ωB97X-D3(BJ) predicts that gaseous BeMe⁻ (singlet, anion of: methylberyllium) has a Be-C distance of 1.742 Å. PBE0-D3(BJ) gives gaseous BeEt2 a Be-C distance (centre to ligand) of 1.688 Å, an intrinsic atomic orbital charge on the central Be of 1.39 e and a Bader charge on the central Be of 1.69 e.